{"compound": "an extra Pd atom in amorphous Ni50Ta50", "system": "relaxed from the largest voids, mean over sites", "method": "r2SCAN", "remark": "this method missed its lab check; a learned potential made the glass; single hops understate the barrier to diffusion", "minimum single-hop barrier [eV]": 1.79}